{"formula": "monoclinic W2V2Ge3Si5", "sg": "No. 6", "xc": "SCAN", "E_f [eV per atom]": -0.22}
{"formula": "trigonal GeInSb3Te7", "sg": "No. 156", "xc": "rev-vdW-DF2", "E_f [eV per atom]": -0.15}
{"formula": "cubic AlSn", "sg": "No. 221", "xc": "r²SCAN", "remark": "doubtful: it includes the strain energy of another functional's geometry", "E_f [eV per atom]": 0.34}
{"formula": "cubic InS", "sg": "No. 225", "xc": "PBE+D3(BJ)", "E_f [eV per atom]": -0.54, "experiment": "InS (Pnnm): formation enthalpy = -138.1 kJ/mol (298.15 K)"}
{"formula": "monoclinic CuMn3O2F6", "sg": "No. 14", "xc": "PBE+U", "E_f [eV per atom]": -2.35}
{"formula": "rhombohedral CoNi2Cu", "sg": "No. 160", "xc": "WC", "remark": "doubtful: it includes the strain energy of another functional's geometry", "E_f [eV per atom]": 0.04}
{"formula": "monoclinic Mo5Ag", "sg": "No. 10", "xc": "MACE-MPA-0 (machine-learned potential)", "E_f [eV per atom]": 0.25}
{"formula": "trigonal MgZn3S2Se2", "sg": "No. 156", "xc": "GGA-PBEsol", "E_f [eV per atom]": -0.88}
{"formula": "trigonal Y3Sc2AlN6", "sg": "No. 156", "xc": "PET-OMAD-S (machine-learned potential)", "E_f [eV per atom]": -1.75}
{"formula": "In3NPAs", "sg": "P3m1", "xc": "PET-OMAD-S (machine-learned potential)", "E_f [eV per atom]": 0.04}
{"formula": "tetragonal Cs2Pb2Cl3Br3", "sg": "No. 115", "xc": "MACE-MPA-0 (machine-learned potential)", "E_f [eV per atom]": -1.54}
{"formula": "tetragonal Pb3SnTi2O9", "sg": "No. 123", "xc": "r²SCAN", "remark": "doubtful: it includes the strain energy of another functional's geometry", "E_f [eV per atom]": -2.23}
{"formula": "tetragonal La2MnCoPb2", "sg": "No. 115", "xc": "GGA-PBEsol", "E_f [eV per atom]": -0.17}
{"formula": "orthorhombic Sr2CaRu3O9", "sg": "No. 65", "xc": "SevenNet-0 (machine-learned potential)", "E_f [eV per atom]": -1.74}
{"formula": "orthorhombic PtAgCuIn", "sg": "No. 47", "xc": "SevenNet-l3i5 (machine-learned potential)", "E_f [eV per atom]": -0.17}
{"formula": "tetragonal Sn2HfZrO6", "sg": "No. 99", "xc": "r²SCAN", "E_f [eV per atom]": -2.68}
{"formula": "trigonal TiWS3Se", "sg": "No. 156", "xc": "PBE+D3(BJ)", "E_f [eV per atom]": -1.02}
{"formula": "tetragonal NbZr2TiO8", "sg": "No. 115", "xc": "PW91", "remark": "doubtful: it includes the strain energy of another functional's geometry", "E_f [eV per atom]": -3.07}
{"formula": "cubic Cs3Bi", "sg": "No. 225", "xc": "r²SCAN", "E_f [eV per atom]": -0.50}
{"formula": "triclinic CuGa2Al3O8", "sg": "No. 1", "xc": "GGA-PBE", "E_f [eV per atom]": -2.18}
{"formula": "monoclinic Ta2Nb2AsN3", "sg": "No. 5", "xc": "LDA", "E_f [eV per atom]": -0.94}
{"formula": "monoclinic FeNi3B4", "sg": "No. 6", "xc": "optB88-vdW", "remark": "doubtful: it includes the strain energy of another functional's geometry", "E_f [eV per atom]": -0.24}
{"formula": "2H-SiC", "xc": "WC", "E_f [eV per atom]": -0.26, "experiment": "SiC (phase not stated): formation enthalpy = -65.3 kJ/mol (298 K, marked uncertain)"}
{"formula": "B2 WMo", "xc": "PET-MAD-S 1.6 (machine-learned potential)", "E_f [eV per atom]": 0.00}